Simulation summary

r2SCAN+rVV10 run on SnTi2BaO6 (R3m, No. 160) finished: D_calc = 5.86 g cm⁻³, formation energy ΔEcp relative to the most competing phases = 65 meV/atom, atomization energy per atom = 6.25 eV atom⁻¹
r2SCAN run on PdKRbO2 (Imm2, No. 44) finished: D_calc = 5.12 g cm⁻³, formation energy ΔEcp relative to the most competing phases = 8 meV/atom, atomization energy per atom = 3.42 eV atom⁻¹
r2SCAN run on NiAs-type MgS (P63/mmc) finished: D_calc = 2.64 g cm⁻³, formation energy ΔEcp relative to the most competing phases = 32 meV/atom; vs measured: MgS (Fm-3m): density 2.68 g/cm³ (pycnometry)
r2SCAN+rVV10 run on AuRbTe (Pmma, No. 51) finished: D_calc = 6.41 g cm⁻³, atomization energy per atom = 3.12 eV atom⁻¹
rev-vdW-DF2 run on hafnium silicon telluride (P4/nmm, No. 129) finished: D_calc = 8.43 g cm⁻³, formation energy ΔEcp relative to the most competing phases = -29 meV/atom, density of states at the Fermi level = 0.22 per eV per atom; vs measured: density 8.47 g/cm³ (calculated from lattice parameters)
r2SCAN run on SnV3 (Cmcm, No. 63), without spin polarization finished: D_calc = 7.42 g cm⁻³, atomization energy per atom = 4.43 eV atom⁻¹, density of states at the Fermi level = 0.631 per eV per atom
r2SCAN+rVV10 run on SrLiN (P-6m2, No. 187) finished: D_calc = 4.23 g cm⁻³, atomization energy per atom = 3.29 eV atom⁻¹
r2SCAN run on Pd3Ba4P5 (R3, No. 146) finished: D_calc = 5.97 g cm⁻³, formation energy ΔEcp relative to the most competing phases = 74 meV/atom, atomization energy per atom = 4.14 eV atom⁻¹, density of states at the Fermi level = 0.60 per eV per atom
r2SCAN+rVV10 run on SnTlPTe (Cmc21, No. 36) finished: D_calc = 6.57 g cm⁻³, formation energy ΔEcp relative to the most competing phases = 93 meV/atom, atomization energy per atom = 3.10 eV atom⁻¹, density of states at the Fermi level = 0.05 per eV per atom
r2SCAN+D4 run on AlLi4H3O2 (R-3m, No. 166) finished: D_calc = 1.89 g cm⁻³, formation energy ΔEcp relative to the most competing phases = 6 meV/atom
r2SCAN run on HfTlS2 (P63/mmc, No. 194) finished: D_calc = 7.42 g cm⁻³, formation energy ΔEcp relative to the most competing phases = 116 meV/atom, atomization energy per atom = 4.83 eV atom⁻¹, density of states at the Fermi level = 0.48 per eV per atom
r2SCAN run on Hg2LiSbF6 (P1, No. 1) finished: D_calc = 5.98 g cm⁻³, atomization energy per atom = 3.15 eV atom⁻¹
r2SCAN run on Ru2NbLi (Fm-3m, No. 225) finished: D_calc = 8.95 g cm⁻³, formation energy ΔEcp relative to the most competing phases = 96 meV/atom, atomization energy per atom = 5.27 eV atom⁻¹, density of states at the Fermi level = 0.83 per eV per atom
r2SCAN run on In2Mg2Li (I4/mmm, No. 139) finished: D_calc = 4.37 g cm⁻³, formation energy ΔEcp relative to the most competing phases = 40 meV/atom, atomization energy per atom = 2.15 eV atom⁻¹, density of states at the Fermi level = 0.36 per eV per atom
r2SCAN run on LaScO3 (R3c) finished: D_calc = 5.77 g cm⁻³, formation energy ΔEcp relative to the most competing phases = 21 meV/atom, atomization energy per atom = 7.11 eV atom⁻¹; vs measured: LaScO3 (perovskite, Pnma): density 5.786 g/cm³ (from unit-cell volume)
PBEsol run on Ti2NH (P21/m, No. 11) finished: D_calc = 4.87 g cm⁻³, density of states at the Fermi level = 0.26 per eV per atom